Calculations on a (10-10) slab of rhombohedral NbTiC2 (No. 166) (5.4 Å film) with PBE yield a density of states within about 0.2 eV of the Fermi level of 0.629 states/eV per atom.
Calculations on a (010) slab of orthorhombic V2Nb3N5 (No. 38) (7.1 Å film) with PBE yield a density of states within about 0.2 eV of the Fermi level of 0.563 states/eV per atom.
Calculations on a (100) slab of orthorhombic Al2NiPt (No. 31) (4.1 Å film) with PBE+rVV10L yield a density of states within about 0.2 eV of the Fermi level of 0.530 states/eV per atom.
With PBE+D4, we obtain for a (110) slab of tetragonal AlCu2Ag2 (No. 107) (8.4 Å film) a density of states within about 0.2 eV of the Fermi level of 0.376 states/eV per atom.
Calculations on a (010) slab of orthorhombic ordered W0.5Mo0.5 (No. 65) (9.0 Å film) with LDA yield a density of states within about 0.2 eV of the Fermi level of 0.923 states/eV per atom.
With PBEsol, we obtain for a (001)-oriented film of TiSi2 (about 7 Å thick, with Ta for the outermost Si) a density of states within about 0.2 eV of the Fermi level of 1.128 states/eV per atom.
Calculations on the (100) surface of LiTiO2 (I41/amd) (8.1 Å film) with PBE yield a density of states within about 0.2 eV of the Fermi level of 0.272 states/eV per atom.
With r²SCAN+rVV10, we obtain for a (001) slab of rock salt YSb (No. 225) (18.4 Å film) a density of states within about 0.2 eV of the Fermi level of 0.088 states/eV per atom.
With PBEsol, we obtain for a (111) slab of purple plague (AuAl2) (No. 225) (17.3 Å film) a density of states within about 0.2 eV of the Fermi level of 0.415 states/eV per atom.
With LDA, we obtain for a (100)-oriented film of W3Ge2Si4 (about 12 Å thick ({112} on the underlying tetragonal axes), with V for the outermost Si) a density of states within about 0.2 eV of the Fermi level of 0.477 states/eV per atom.
Calculations on rhombohedral TaSiC2 (No. 160) with optB88-vdW yield a density of states within about 0.2 eV of the Fermi level of 0.380 states/eV per atom and a mean Fermi velocity of 3.711 10⁵ m/s.
With LDA, we obtain for a (10-10)-oriented film of Nb2C (about 11 Å thick) a density of states within about 0.2 eV of the Fermi level of 0.720 states/eV per atom.
Calculations on the (100) surface of Ge3Si2C (Imm2) (7.2 Å film) with PBE yield a density of states within about 0.2 eV of the Fermi level of 0.201 states/eV per atom.
Calculations on a (110) slab of tetragonal AlRu2Ta (No. 123) (8.7 Å film) with LDA yield a density of states within about 0.2 eV of the Fermi level of 0.589 states/eV per atom.
With LDA, we obtain for a (110)-oriented film of SnAuLu (about 7 Å thick, with Hg for the outermost Au) a density of states within about 0.2 eV of the Fermi level of 0.594 states/eV per atom.
With LDA, we obtain for the (101) surface of ThCr2Si2-type SrCo2P2 (I4/mmm) (7.1 Å film) a density of states within about 0.2 eV of the Fermi level of 0.538 states/eV per atom.